Calculated properties

Formula; Symmetry; Functional; Bulk elastic modulus [GPa]
Ti4RuIrSi4; C2/m; PET-MAD-S 1.6 (machine-learned potential); 161